Calculated properties

ωB97M-V//ωB97X-D3(BJ) run on gaseous W(NH2)3, name: triamidotungsten (remark: not checked against measurements; a ground state's spin is unsure) finished: adiabatic ionization energy = 6.24 eV
r²SCAN run on β-N4Si3, pair made of a Si vacancy and a N vacancy, at the N site with 3 Si neighbors (average distance 1.73 Å), spin moment 3 μB in the +2 charge state and 2 μB in the +1 charge state (remark: the same atoms are lower as another defect; the spin is unsure; one charge would lose its carrier to a band; from an extrapolated curve; such barriers missed their lab check, and real ones can be far lower) finished: Marcus capture barrier (hole capture at charge +1) = 0.27 eV
BEEF-vdW on rescaled rev-vdW-DF2 geometries run on F in place of one Mo atom 1.2 Å below the Si-terminated hexagonal MoSi2(10-11) surface, F relaxes off the site (remark: the same calculation in rev-vdW-DF2 missed its lab check on pure metals; metastable, as the impurity lies lower away from the site) finished: substitution energy (F taken from gaseous HF minus ½ H2, Mo returned to solid Mo) = 1.61 eV, segregation energy (from the like site 4.6 Å deep, negative if this site is favored) = -2.33 eV
r²SCAN+rVV10 run on otherwise H-saturated Si(111), reaction SiH3CH3(g) → SiH2CH3* + H* (dissociative adsorption) at two neighbouring top atoms (bare Si and bare Si), A = 1.15 nm² per surface cell finished: Si-Si distance at the transition state (a bond that the reaction forms) = 3.31 Å, H-Si distance at the transition state (a bond that the reaction forms) = 1.77 Å, Si-H distance at the transition state (a bond that the reaction breaks) = 1.62 Å, lower bound on the transition state's imaginary frequency = 64 cm-1
transition-state theory on HSE06-D3(BJ)//r²SCAN+rVV10 run on a-SiO2 slab with 4.1 surface OH per nm², (cyclopentadienyl)trimethoxohafnium adsorbed, surface cell area 1.45 nm², p = 10 Pa (remark: not checked against measurements; one patch of a glass that a learned potential made; the slab has a lower form) finished: log10 of the equilibrium fractional coverage by the intact molecule, ignoring reactions (250 °C) = -3.7
B3LYP-D4/C-PCM run on second intermediate in the aqueous cleavage of the Si-C bond of Si(OSiH3)(OH)2-CH3 (a cluster model of a low-k organosilicate) by water, 3 further explicit waters, in pure water, associative path; at this point: adduct finished: Si-C distance (bond to the leaving group) = 1.866 Å
r²SCAN+rVV10//rev-vdW-DF2 run on bimolecular surface reaction of N(CH3)2 and HCOOH adsorbates to HN(CH3)2 and HCOO adsorbates on the (110) face of molybdenum (remark: the same calculation in rev-vdW-DF2 missed its lab check) finished: activation barrier from the separately adsorbed reactants = 0.72 eV
HSE06 ΔSCF on r²SCAN+rVV10 geometries run on monoclinic HfO2(-111) hydroxylated to 2.3 bridged and 2.3 terminal OH groups/nm², Cl atom (bonded to Hf of the surface; accepting an H bond from O) of reacted SiH3Cl (split into SiH3 (on Hf and O) and Cl (on Hf)), areal coverage of 0.76 per square nanometer (remark: not checked against measurements; other products may be lower) finished: core-level Cl 2p3/2 binding-energy shift (relative to Cl bonded to Si in gaseous SiH3Cl) = -3.46 eV
PBEsol run on hydrogen at the (10-12)[1-210] symmetric tilt grain boundary in hcp ruthenium, 1 solute atom per 0.69 nm² (remark: only its sign in r2SCAN was checked against measurements) finished: Rice-Wang change in the work of separation per solute atom (negative if embrittling) (solute at its most stable site on either fracture surface) = -0.71 eV
r²SCAN+rVV10 run on Ge(001)-(2×1):H surface, apart from the reacting sites, reaction Ge2H6(g) → GeH3* + GeH3* (dissociative adsorption; GeH3 goes to the Ge atom and GeH3 to the Si atom) at the two atoms of one dimer (bare Ge and bare Si), A = 2.56 nm² per surface cell (remark: not checked against measurements; other bonds change too; the product isn't quite the equation's) finished: reaction energy (from the separated reactants to the product) = -1.02 eV
r²SCAN with HSE06 band edges + a hydrogenic model with r²SCAN's band mass run on tetragonal BaO3Ti in P4mm, #99, interstitial Al atom (remark: the perfect host is probably unstable at 0 K; a lower state may be missing; the host's gap is unsure) finished: transition level above valence band (+3/+2) = 3.30 eV, transition level below conduction band (+3/+2) = 0.01 eV, transition level above valence band (+2/+1) = 3.30 eV, transition level below conduction band (+2/+1) = 0.00 eV, transition level above valence band (+1/0) = 3.31 eV, transition level below conduction band (+1/0) = 0.00 eV
r²SCAN run on Σ5 (310)[001] symmetric tilt grain boundary in fcc Cu, laterally clamped tension normal to the boundary at 0 K, bicrystal with 40 sites, least width 3.6 Å, boundary spacing 12 Å, 450 eV energy cutoff, clean bicrystal length as gauge length, tension counted positive finished: normal stress (at 15.75% strain) = 17.5 GPa